When a neutral H interstitial in Ba2ScTiO6 in Fm-3m (30-atom cell) is calculated with HSE, the N(E) within ~0.4 eV of EF is 0.193 states/eV per atom, the near-EF spin polarization is -81.67 %, the net μ_spin per cell is 2 μB and the maximum atom-resolved spin moment is 0.319 μB.